* one neon atom on suspended monolayer 1H-MoSe2 with a single top-side selenium vacancy, at the in-pore minimum: HSE06-D3(BJ) on r²SCAN+rVV10 geometries (remark: new bonds form within the sheet) theoretical gap between the filled and empty levels at Γ (in a periodic sheet of 80 atoms) 1.15 eV
* one Ar atom on free-standing monolayer 1H-MoS2 with a vacancy of one Mo and three of its S neighbours (cut from the upper face), at its physisorption minimum on the upper side: HSE06-D3(BJ) on r²SCAN+rVV10 geometries (remark: the defect has reconstructed, with an atom moved to another site) theoretical gap between the filled and empty levels at Γ (in a periodic sheet of 77 atoms) 1.43 eV
* one HCl molecule on an unsupported monolayer of h-BN perforated by an 16-atom pore with the four-ring pyrene geometry and 10 singly H-capped rim atoms, upper-side physisorption minimum, relaxed defect with inequivalent faces (one labelled upper): r²SCAN+rVV10 theoretical gap between the filled and empty levels at Γ (in a periodic sheet of 122 atoms) 4.98 eV
* 1H-WSe2 monolayer (free-standing) with two nearest-possible Se vacancies on opposite faces, plus one Si atom, at its landing site: HSE06-D3(BJ) on r²SCAN+rVV10 geometries (remark: bonds of the sheet break open) theoretical gap between the filled and empty levels at Γ (in a periodic sheet of 79 atoms) 1.57 eV